bixbyite In2O3 (space group Ia-3), Al on In's site next to Mo on In's site, charge +1, spin 1, on the In site with 6 O at a mean 2.18 Å and the In site with 6 O at a mean 2.19 Å, about C1 symmetry, nucleus: In with 6 O at 2.13 to 2.26 Å, 3.39 Å from the atom with the most spin by r2SCAN on HSE06 geometries → CQ(¹¹⁵In) 129 MHz, Voronoi spin population of the atom 0.011 electrons